Simulation summary

- SiO2 on 4H-SiC(0001) and (000-1), C dangling bond (backed by three Si) with added NH2 (charge 0; 0.6 Å into the amorphous SiO2 from the interface at the C face (000-1) of 4H-SiC; nearest its centre are N at 0.3 Å, H at 1.0 Å and H at 1.0 Å) in a stack: PBEsol on HSE06 geometries (remark: atoms' shifts narrowly missed their lab check; one small model of the interface) defect-induced C 1s core-level binding-energy shift without final-state effects, for an individual atom 3.1 Å from the defect centre 0.04 eV, defect-induced O 1s core-level binding-energy shift without final-state effects, for an individual atom 3.1 Å from the defect centre -0.24 eV, defect-induced O 1s core-level binding-energy shift without final-state effects, for an individual atom 3.2 Å from the defect centre 0.07 eV, defect-induced C 1s core-level binding-energy shift without final-state effects, for an individual atom 3.2 Å from the defect centre 0.00 eV, defect-induced Si 2p BE shift without final-state effects (mean of 2 atoms 3.3 Å from the defect center) 0.03 eV, defect-induced O 1s BE shift without final-state effects (mean of 3 atoms 3.3 Å from the defect center) 0.05 eV